Simulation summary

WMo3S8 (P-6m2), +2% biaxial strain in the (0001) plane, other dimensions held / PBE+D3(BJ) / mean distance to the nearest neighbour: 2.416 Å / shortest distance from S to its first shell of neighbours: 2.414 Å / longest distance from S to its first shell of neighbours: 2.421 Å
CoAgO4 (Amm2), on the lattice of CoCuO4 / rev-vdW-DF2 / mean distance to the nearest neighbour: 1.919 Å / mean distance from the Ag site to its 6 nearest neighbours: 2.086 Å
ScPtCu4 (F-43m), on the lattice of LuPtCu4 / LDA / mean distance to the nearest neighbour: 2.544 Å / mean distance from the Sc site to its 16 nearest neighbours: 2.858 Å
LaRh2 (Fd-3m), on the lattice of YRh2 / PBEsol / mean distance to the nearest neighbour: 2.783 Å / mean distance from the La site to its 16 nearest neighbours: 3.120 Å